PBE+D3(BJ) predicts that ordered In0.75Ga0.25Se0.5S0.5 (space group P3m1, #156) (-1% biaxial strain in the (0001) plane) has a lowest optical-branch frequency at the BZ center (negative for an imaginary mode) of 20.24 1/cm.